{"formula": "Σ3 (111)[11̄0] symmetric tilt CSL boundary in CsCl-type IrAl with Ir substituted by S", "case": "solute coverage of one atom per 0.62 nm²", "xc": "RPBE", "remark": "not checked against measurements; the solute relaxes over 1 Å off that site", "impurity segregation energy at the most favourable site with respect to a substitutional lattice site in bulk IrAl (negative = exothermic) [eV]": -2.22}